Simulation summary

We ran rVV10 on a nanosheet of ScBiSb2Te6 (Cm) (3-layer) (remark: doubtful: the gap is so narrow that the bands may be crossed or inverted) and found that its calculated smallest direct gap is 0.098 eV.

When ordered Sc0.25In0.75N (Pm-3m) is calculated with r²SCAN, the density is 7.452 g/cm³, the mean distance to the nearest neighbour is 2.315 Å, the lattice constant a is 4.630 Å, the mean distance from In to its 6 nearest neighbours is 2.315 Å and the mean distance from Sc to its 6 nearest neighbours is 2.315 Å.

When FeCoNi2 (P4mm) is calculated with MEAM (force field), the shear modulus (Hill average) is 74.17 GPa, the Young's modulus (Hill average) is 197.1 GPa, the elastic constant C11 is 348.4 GPa, the elastic constant C12 is 82.88 GPa, the elastic constant C13 is 147.3 GPa and the elastic constant C33 is 274.8 GPa.

We ran PBEsol on TiGeO4 (Cmmm) and found that its lattice constant a is 6.401 Å, its lattice constant b is 6.428 Å, its lattice constant c is 2.891 Å, its density is 5.150 g/cm³, its mean distance to the nearest neighbour is 1.912 Å and its shortest distance between two atoms is 1.897 Å.